Simulation summary

ZrMoGe [Cmce] / DFT-r2SCAN / r2SCAN resistivity of a square wire of width 8 nm at room temperature 69.4 μΩ cm
SiBC$_2$ [P$\bar{4}$m2, No. 115] / DFT-r2SCAN / r2SCAN resistivity of a square wire of width 8 nm at room temperature 18.4 μΩ cm
Dy2Au2In [P4/mbm] / DFT-r2SCAN / r2SCAN resistivity of a square wire of width 8 nm at room temperature 34.7 μΩ cm
ScBe$_6$C$_4$ [R$\bar{3}$m, No. 166] / DFT-r2SCAN / r2SCAN resistivity of a square wire of width 8 nm at room temperature 28.2 μΩ cm
nickel monophosphide [Pbca, No. 61] / DFT-r2SCAN / r2SCAN resistivity of a square wire of width 8 nm at room temperature 61.9 μΩ cm
Ti$_3$Ag$_3$C$_2$ [R$\bar{3}$m, No. 166] / DFT-r2SCAN / r2SCAN resistivity of a square wire of width 8 nm at room temperature 30.5 μΩ cm
KMgB$_4$ [P6/mmm, No. 191] / DFT-r2SCAN / r2SCAN resistivity of a square wire of width 8 nm at room temperature 20.7 μΩ cm
Ti$_3$BeB$_5$ [P$\bar{6}$2m, No. 189] / DFT-r2SCAN / r2SCAN resistivity of a square wire of width 8 nm at room temperature 20.5 μΩ cm